Calculated properties

Task: estimate the rSCAN result for a 2D sheet of I2 Pb1 (-0.5% in-plane biaxial strain).
Answer: E_vac − E_VBM 6.70 eV